According to r2SCAN, CoRu2W [R-3m] has an average volume per atom of 13.9 A^3/atom. According to HSE06, SnZnCa2BaSiO8 [P3] has a computed lowest direct bandgap of 4.657 eV. According to DD-RSH-CAM, Na2UO4 (sodium monouranate) [Pbam] (+4.5% shear strain between [100] and [010]) has a computed lowest direct bandgap of 6.048 eV. According to PBEsol, Rh2Nb [I4/mmm] has a bulk modulus of 249 GPa.